According to r2SCAN, ZrTi5C6 [C2/m] has a total magnetic moment per atom of 0.00 μ_B/atom. At the r2SCAN+rVV10 level, In₂CuAsSe₂ [I-4m2] shows a calculated density of 5.71 g/cm^3, an energy above the lowest-energy combination of other phases of 9 meV per atom and an E_coh of 3.45 eV atom⁻¹.